Calculated properties

| crystal | functional | remark | result |
|---|---|---|---|
| Te$_3$SeO$_8$(001) (P$\bar{1}$) on a CaCrO$_4$(100) (I4$_1$/amd) substrate | r²SCAN+rVV10 | - | work of interfacial separation 0.369 J/m²; shortest nearest-neighbor distance across the interface 2.48 Å; dipole-induced potential shift at the interface -0.990 eV |
| Mo(110) (Im$\bar{3}$m) on a SrMg$_2$Sb$_2$(0001) (P$\bar{3}$m1) substrate | r²SCAN+rVV10 | this method failed a lab check: work of separation | work of interfacial separation 1.83 J/m² |
| Fm-3m Pt(111) on P63mc BeO(11-20) | r²SCAN+rVV10 | this method failed a lab check: work of separation | work of interfacial separation 0.906 J/m² |
| Co$_2$MnSi(110) (Fm$\bar{3}$m) on a KH(110) (Fm$\bar{3}$m) substrate | r²SCAN+rVV10 | this method failed a lab check: work of separation | work of interfacial separation 1.33 J/m² |
| Pt(110) (Fm$\bar{3}$m) on a ZnGeP$_2$(110) (I$\bar{4}$2d) substrate | r²SCAN+rVV10 | this method failed a lab check: work of separation | work of interfacial separation 3.13 J/m² |
| P63/mmc Co(0001) on Pm-3m AuZn(111) | r²SCAN+rVV10 | - | work of interfacial separation 2.90 J/m²; shortest nearest-neighbor distance across the interface 2.45 Å; Φ(Co) − Φ(AuZn) 0.237 eV |
| YMg(111) (Pm$\bar{3}$m) on an YAlO$_3$(110) (Pnma) substrate, lattice match 3 | r²SCAN+rVV10 | this method failed a lab check: work of separation | work of interfacial separation 2.03 J/m² |
| Si-terminated La$_2$SiO$_5$(010)/Fe(110) interface | r²SCAN+rVV10 | this method failed a lab check: a work of adhesion's change between two substrates | work of separation (WoS) 1.12 J/m²; W$_{adh}$ (upper limit 2 × metal surface energy) 1.12 J/m²; angle of contact 127 degrees |
| Fd-3m LaNi2(111) on P-3m1 TiTe2(0001) | r²SCAN+rVV10 | - | work of interfacial separation 1.59 J/m²; shortest nearest-neighbor distance across the interface 2.44 Å; Φ(LaNi$_2$) − Φ(TiTe$_2$) -1.63 eV |
| Sr$_3$BiN(110) (Pm$\bar{3}$m) on a CuGaS$_2$(110) (I$\bar{4}$2d) substrate | r²SCAN+rVV10 | - | work of interfacial separation 1.09 J/m²; shortest nearest-neighbor distance across the interface 1.86 Å; dipole-induced potential shift at the interface -3.00 eV |
| I-42d CuGaS2(101) on I4/mcm SrS2(100) | r²SCAN+rVV10 | - | work of interfacial separation 0.905 J/m²; shortest nearest-neighbor distance across the interface 2.16 Å; dipole-induced potential shift at the interface 0.699 eV |
| MoTe$_2$(0001) (P6$_3$/mmc) on a HfO$_2$(001) (P4$_2$/nmc) substrate, lattice match 2 | r²SCAN+rVV10 | - | work of interfacial separation 0.339 J/m²; shortest nearest-neighbor distance across the interface 3.31 Å; dipole-induced potential shift at the interface -0.188 eV |
| Fd-3m Si(100) on Pnma Sr2Sn(001) | r²SCAN+rVV10 | - | work of interfacial separation 1.59 J/m²; shortest nearest-neighbor distance across the interface 2.66 Å; dipole-induced potential shift at the interface 2.24 eV |
| TiN(110)/RuAl(110) interface | r²SCAN+rVV10 | - | work of separation (WoS) 3.64 J/m²; W$_{adh}$ (upper limit 2 × metal surface energy) 3.64 J/m²; angle of contact 69.8 degrees; interfacial separation 2.15 Å |
| Hf(0001) (P6$_3$/mmc) on an YIr$_2$(111) (Fd$\bar{3}$m) substrate | r²SCAN+rVV10 | - | work of interfacial separation 4.19 J/m²; shortest nearest-neighbor distance across the interface 2.66 Å; Φ(Hf) − Φ(YIr$_2$) 1.23 eV |
| Li$_2$Se(110) (Fm$\bar{3}$m) on a BaSnO$_3$(100) (Pm$\bar{3}$m) substrate, lattice match 2 | r²SCAN+rVV10 | - | work of interfacial separation 1.28 J/m²; shortest nearest-neighbor distance across the interface 2.01 Å; dipole-induced potential shift at the interface 0.588 eV |
| Immm Ti3B4(001) on Fm-3m La(111) | r²SCAN+rVV10 | - | work of interfacial separation 2.05 J/m²; shortest nearest-neighbor distance across the interface 2.96 Å; Φ(Ti$_3$B$_4$) − Φ(La) 0.410 eV |
| Sm(0001) (P6$_3$/mmc) on a WC(11$\bar{2}$0) (P$\bar{6}$m2) substrate | r²SCAN+rVV10 | - | work of interfacial separation 3.57 J/m²; shortest nearest-neighbor distance across the interface 2.33 Å; Φ(Sm) − Φ(WC) -1.52 eV |
| NdRhO$_3$(100) (Pnma) on a Si(110) (Fd$\bar{3}$m) substrate | r²SCAN+rVV10 | - | work of interfacial separation 3.43 J/m²; shortest nearest-neighbor distance across the interface 1.67 Å; dipole-induced potential shift at the interface -1.02 eV |
| AuZn(110) (Pm$\bar{3}$m) on an YBO$_3$(100) (Cmcm) substrate | r²SCAN+rVV10 | this method failed a lab check: work of separation | work of interfacial separation 1.08 J/m² |
| Nb(110) (Im$\bar{3}$m) on a Cu(110) (Fm$\bar{3}$m) substrate, lattice match 3 | r²SCAN+rVV10 | - | work of interfacial separation 3.57 J/m²; shortest nearest-neighbor distance across the interface 2.46 Å; Φ(Nb) − Φ(Cu) 0.117 eV |
| P-3m1 La2O2S(01-11) on P4/nmm PrSF(001) | r²SCAN+rVV10 | - | work of interfacial separation 1.04 J/m²; shortest nearest-neighbor distance across the interface 2.42 Å; dipole-induced potential shift at the interface -1.49 eV |
| CdS(100) (F$\bar{4}$3m) on a Pb$_2$ZrTiO$_6$(110) (I4mm) [perovskite (100)] substrate | r²SCAN+rVV10 | - | work of interfacial separation 1.04 J/m²; shortest nearest-neighbor distance across the interface 2.19 Å; dipole-induced potential shift at the interface 0.0884 eV |
| P4/nmm NaMgAs(001) on Fd-3m Ge(110), fit 2 | r²SCAN+rVV10 | - | work of interfacial separation 0.448 J/m²; shortest nearest-neighbor distance across the interface 2.68 Å; dipole-induced potential shift at the interface -2.06 eV |